Be2CuGaSe4 (I-42m), Mg substituting for Cu, 1 in 4 by r²SCAN → theoretical largest gap near E_F 1.586 eV, theoretical E_gap (HOMO-LUMO) 0.000 eV
Co2WTi3 (P4/mmm), neutral v_Ti (14-fold site), 24-atom cell, from the pure elements by GGA-PBEsol → formation energy E_f 3.47 eV
ZnIn4Ga5 (P1), Li substituting for Ga (site 1 of 5), 1 in 15 by HISS → density of states within about 0.4 eV of the Fermi energy 0.331 states/eV per atom
ZnMgSe2 (110) (I-42d), 6.2 Å film by PET-OMat-S (machine-learned potential) → surface formation energy 0.40 J/m2
Cd2B2O5 (P-1), Al_Cd (site 2 of 2), 1 in 8 by HSE → theoretical largest gap near E_F 3.930 eV, theoretical E_gap (HOMO-LUMO) 0.000 eV
ZrTi3N2 (Amm2), neutral Ti vacancy (site 2 of 2), 24-atom cell by BEEF-vdW → density of states within about 0.4 eV of the Fermi energy 0.646 states/eV per atom
Al7Mg2Ca3 (C2/m) by HSE (remark: doubtful: it includes the strain energy of another functional's geometry) → ΔH_f -0.23 eV atom⁻¹
stannite-type SnZnCu2S4, O_S, 1 in 16 by MACE-MPA-0 (machine-learned potential) → substitution energy -0.79 eV
LaAuPb (Cmc21), Y substituting for La, 1 in 8 by PET-OMat-S (machine-learned potential) → substitution energy 0.31 eV
PdTe4 (Pmna), Se_Te (4-fold site), 1 in 32 by rVV10 → substitution energy 0.09 eV
InGaZnO4 (R3m), Hg substituting for In, 1 in 4 by HSE (remark: doubtful: it includes the strain energy of another functional's geometry) → substitution energy 5.41 eV
α-NiK3O2, neutral v_O, 24-atom cell, from the pure elements by HSE (remark: doubtful: it includes the strain energy of another functional's geometry) → formation energy E_f 4.78 eV
TiZrAs2 (11-20) (P6_3mc), 3.7 Å film by PET-MAD-S 1.6 (machine-learned potential) → surface formation energy 1.19 J/m2
HfAgCuIn (F-43m), (110) surface, 6.9 Å film by optB88-vdW → density of states within about 0.2 eV of the Fermi energy 0.721 states/eV per atom
InTl4I5, thin (010)-oriented layer, about 10 Å thick, with Au for the outermost In by r²SCAN → EA 3.70 eV
Cu3NiCo3 (Imm2) by GGA-PBEsol → minimum optical phonon frequency ω_min at the Γ point (imaginary modes negative) 85.16 cm⁻¹